* polar orthorhombic (Pca21) HfO2 with Ca on 6.25% of the cation sites and W on 6.25% of the cation sites, stress-free, one quasi-random Hf28Ca2W2O64 cell, uniform polarization reversal with the polar and spacer layers swapping roles: PBEsol (remark: not checked against measurements) total energy change on polarization reversal with the dopant configuration frozen -3.7 meV per formula unit, half the switched polarization along c 53.8 μC/cm2
* Mo (space group Im-3m), ordered alloy with As on 1 of 16 Mo sites, neutral Mo15As cell of symmetry Pm-3m, in tension along [100], other stresses relaxed: r2SCAN transverse strain ε_[010] under an applied tensile strain of 13.4% -4.0 %, transverse strain ε_[010] under an applied tensile strain of 15% -4.6 %, transverse strain ε_[010] under an applied tensile strain of 17.5% -5.8 %
* Si(100)-(2×1):F with F–Si–Si–F dimers, C atom (in C9H17HfN2; bonded to 3 H and N; one of 4 alike) of reacted HfCp(NMe2)3 (split into C9H17FHfN2 (with F from the slab, with no bond to the surface) and C2H6N (on Si)), 0.85 nm⁻² coverage: HSE06 ΔSCF on r2SCAN+rVV10 geometries (remark: its lab check passed, but had no case like this; other products may be lower) C 1s BE (vs. E_vac of the adsorbate-free surface, one-point calibration to experiment) 291.21 eV
* ordered In0.5Al0.5P (space group No. 115), interstitial Mn (Mn_i), optimal growth conditions for doping, Mn at -0.58 eV on a chemical-potential scale where the pure element is 0: r2SCAN with HSE06 band edges (remark: a lower state may be missing; not checked against measurements) E_f(q = +2, EF = E_VBM) -0.47 eV, E_f(q = +1, EF = E_VBM) 0.95 eV, E_f(q = 0, EF = E_VBM) 2.91 eV, E_f(q = -1, EF = E_VBM) 5.26 eV, formation energy with the Fermi level at midgap 1.79 eV
* amorphous InGaZnO_x (In/Ga/Zn molar ratio 2/3/1), Ga atom (bonded to 4 O; 2.40 Å from the defect) at an O vacancy (charge +2; the missing O was bonded to 1 In and 2 Ga; nearest metals Ga at 2.3 Å, Ga at 2.4 Å, In at 2.6 Å, Zn at 2.8 Å and Ga at 3.1 Å): LAK on r2SCAN geometries (remark: such values missed their lab check; a learned potential made the glass; includes a lasting rearrangement of the glass) NQCC C_Q for Ga-71 16.9 MHz
* ZrN (100) surface, bare before adsorption, with 7.2 × 10¹⁴ Cl atoms/cm² adsorbed, reaction Cl(g) → Cl(surface), simulation cell with a 0.84 nm² cross-section parallel to the surface: RPBE//r2SCAN+rVV10 (remark: not checked against measurements) cumulative average reaction energy up to this coverage, starting from zero -3.65 eV
* intermediate in H3O⁺-mediated acid hydrolysis of the Ge-O bond of Ge(OH)3-OGe(OH)3, a GeO2 cluster model, in aqueous solution, no further explicit waters, etchant at 1 mol/L, associative path; at this point: adduct: ωB97M-V/SMD//B3LYP-D4 Ge-O Wiberg bond order (bond to the leaving group) 0.40, intrinsic atomic orbital (IAO) charge on the Ge center 1.78 e, charge of the departing O atom in the intrinsic atomic orbital basis -0.77 e
* an O vacancy near the interface of amorphous SiO2 on β-Ga2O3(-201), 3.7 Å into the β-Ga2O3 from interface 1, at a site bonded to 3 Ga: r2SCAN (remark: one site in one model; a metastable level in HSE06; a nearby site is lower; a lower state of another sort isn't counted; not converged with the cell's size; the same calculation in HSE06 missed its lab check) (+2/+1) defect level above EV of β-Ga2O3 2.01 eV
* zinc-blende GaP (space group F-43m), S on P's site next to a vacancy of Ga, charge 0, spin 1, about C3v symmetry, nucleus: Ga with 4 P at 2.34 to 2.37 Å, 2.34 Å from the atom with the most spin, mean of 3 alike: DD-PBE0 on HSE06 geometries (remark: the isotropic part lacks core polarization) ⁶⁹Ga isotropic hyperfine coupling -19.3 MHz, ⁶⁹Ga anisotropic hyperfine parameter b (A∥ = a + 2b) 0.89 MHz
* Pt2Al3 (space group No. 164), free-standing 1.03 nm diameter [10-10] nanowire, 38-atom Al22Pt16 repeat unit: PBEsol on rescaled r2SCAN geometries (remark: this method missed its lab check on elements' work functions) work function Φ 4.62 eV
* reaction MoH2Cp2* → MoHCp2* + H* on Si-terminated tetragonal MoSi2(112) precovered with 3.0 (Cp) per nm², 1.65 nm² of surface per periodic cell: rev-vdW-DF2 (remark: this method missed its lab check on clean surfaces' barriers; the search may have missed a lower arrangement of the layer) activation barrier relative to the adsorbed reactant 0.67 eV
* Rh (space group Fm-3m), free-standing 1.67 nm diameter [110] nanowire, 43 atoms per repeat: PBEsol on rescaled r2SCAN geometries (remark: functionals differ widely on its moments) largest local magnetic moment on any atom 0.00 μ_B
* wet-chemical oxidation of silicon by an aqueous NH3/H2O2 mixture as modeled at the Si-Si bond of the SiHF2-SiH3 cluster, 3 extra explicit H2O, preassociated etchant at 1 mol/L, multistep oxidation: PBE0-D3(BJ)/SMD//B3LYP-D4 (remark: this method missed its lab check) maximum Gibbs energy rise from the reactants or any minimum to a later transition state at 25 °C 32.0 kJ mol⁻¹, log10 of the per-bond transition state theory rate in s⁻¹ at 25 °C with 1 M preformed etchant complex 7.2
* pristine Ru(0001), band of the C-O stretch of O bonded to C and Ru (the higher in wavenumber of 2 such; one mode per cell) at the reacting site before the step W(CO)5* → W(CO)4* + CO* (earlier: W(CO)6 dissociates at its bond to CO), cell covering 1.0 square nanometres: PBEsol (remark: not checked against measurements) surface-normal component of the infrared intensity per cell 1.4 km/mol
* reaction SiH2I2* → SiHI2* + H* on Si-terminated MnP-type RhSi(011) (axes b < a < c) precovered with 8.2 I per nm², 1.58 nm² of surface per periodic cell: r2SCAN+rVV10//rev-vdW-DF2 (remark: not checked against measurements; the layer rearranges into a higher form than its reference, and a lower one may exist) reaction energy with each species adsorbed separately 1.41 eV
* GaN(0001) with 3.8 × 10¹⁴ HCl/cm² adsorbed on an initial termination of 75% Ga–NH2 and 25% Ga–NH3, reaction HCl(g) → HCl(surface, split or whole), simulation cell with a 1.05 nm² cross-section parallel to the surface: RPBE//r2SCAN+rVV10 (remark: not checked against measurements; a rebuilt layer, which a real surface needn't reach; the polar slab has an unscreened field) cumulative average reaction energy up to this coverage, starting from zero -1.06 eV, ΔEr averaged over the coverage interval starting at 1.9 nm⁻² and ending at this coverage -0.97 eV
* Re_4 adsorbed on pristine β-Mo2N(001), most stable horizontal arrangement: PBEsol shortest Re-Re bond length in the cluster 2.41 Å, nearest-neighbour distance to surface N 2.01 Å, Q_Bader of the cluster -0.35 e, Hirshfeld-partitioned net spin moment on the supported cluster 0.0 μ_B, cluster–support adhesion energy, E_adh (gas-phase cluster fixed in the adsorbed geometry as reference, positive for binding) 13.55 eV
* Zr–N bond breaking by OH⁻(aq) in the ZrF3-NHZr(OH)3 cluster model of an oxidized Zr nitride surface, 3 extra explicit H2O, [etchant] = 1 M, hydrolysis pathway: r2SCAN-D4/SMD//B3LYP-D4 (remark: this method missed its lab check; the change with temperature is unreliable; the metal has fewer neighbors than in many solids, so may react far more easily than its film; the metal may hold too few waters; ωB97M-V's barriers on metals are below measured ones; forms with a further bridge, which can be much lower, were left out) log10 of the Eyring rate constant per bond (s⁻¹) at 80 °C and 1 M etchant 1.9
* MoO2Cl2 over fluorinated m-ZrO2(001) (7.5 F_br per nm²), 0.93 intact molecules per nm²: rev-vdW-DF2//r2SCAN+rVV10 (remark: not checked against measurements) electronic adsorption energy ΔE_ads, exothermic negative -1.64 eV
* bare amorphous InGaZnO4, recoil ejection of O from the surface, kick along the outward normal to the O atom, which has 2 O-Ga bonds to the surface and lies 0.38 Å below the highest atom, 1.16 nm² cell at 0 K, one trajectory after a recoil of 7.416 eV: r2SCAN molecular dynamics (remark: a learned potential made the glass) potential energy change ΔV at 5.94 fs along the trajectory 1.82 eV, potential energy change ΔV at 13.4 fs along the trajectory 4.44 eV, potential energy change ΔV at 23.64 fs along the trajectory 5.39 eV, potential energy change ΔV at 33.7 fs along the trajectory 5.80 eV, potential energy change ΔV at 49.91 fs along the trajectory 6.18 eV, potential energy change ΔV at 65.3 fs along the trajectory 6.34 eV
* the reaction AlH(CH3)2* → AlH(CH3)* + CH3* on Al-terminated θ-CuAl2(001) precovered with 6.8 I per nm², 1.46 nm² cell: optB88-vdW//rev-vdW-DF2 (remark: this method puts whole depositions too far uphill; the surface itself rearranges; an adsorbed state may be short-lived) reaction energy with each species adsorbed separately -0.04 eV
* amorphous InGaZnO_x (In/Ga/Zn molar ratio 1/4/1), In atom (neighbours O at 2.01, 2.05, 2.09, 2.18 and 2.37 Å; nearest metal Ga at 3.20 Å; 2.63 Å from the defect) at interstitial H (charge +1; as a hydroxyl; nearest metals Ga at 2.4 Å, Zn at 2.5 Å, In at 2.6 Å, In at 2.8 Å and Zn at 3.4 Å): HSE06 ΔSCF on r2SCAN geometries (remark: not checked against measurements; a learned potential made the glass; without the cell's charged background, about 0.2 eV higher per unit of positive charge) core-electron binding energy shift ΔCEBE of In 3d from the In mean in the defect-free film 0.15 eV
* Zn replacing Hf near the interface of an amorphous HfO2 layer on amorphous InGaZnO4, z = 1.3 Å into a-HfO2 (z = 0 at interface 2), bonding neighbors: 6 O: HSE06 (remark: one site in one model) net spin magnetic moment in charge state 0 0.00 μ_B, d(Zn–O), shortest bond of the Zn atom, q = 0 1.954 Å, q_IAO(Zn), charge state 0 1.50 e
* Nb replacing Hf near the interface of an amorphous HfO2 layer on amorphous InGaZn4O7, z = 0.8 Å into a-HfO2 (z = 0 at interface 1), bonding neighbors: 5 O: HISS (remark: one site in one model; shallow levels aren't counted; includes a wider rearrangement of the stack) most stable charge state over the full EF range of the a-InGaZn4O7 bandgap 1 e